Computed values

| formula | space group | theory | formation energy from the elements [eV atom⁻¹] |
|---|---|---|---|
| Y2NiB10 | Pbam, orthorhombic | r2SCAN | -0.6 |
| NdNiRuGe2 | P4/nmm | r2SCAN | -0.7 |
| α-Zn2V2O7 | C2/c | HSE06 | -2.1 |
| Dy2ZrS5 | Pnma | HSE06 | -2.1 |